First-principles data

Crystal, Space group, System, Theory, Lattice thermal conductivity [W/(m K)], Isotopically pure lattice thermal conductivity [W/(m K)], Lattice thermal conductivity in 100 nm grains [W/(m K)], Lattice thermal diffusivity [mm²/s], Isochoric heat capacity [MJ/(m³ K)], Heat capacity weighted anharmonic linewidth percent of frequency
beryllium phosphorus nitride (BeP2N4), R-3, absolute temperature 600 K, r2SCAN, 33, 33, 16, 9.3, 3.58, 0.61
BaSi(BO3)2, R-3, absolute temperature 600 K, r2SCAN, 4.1, 4.1, 3.5, 1.3, 3.12, 3.4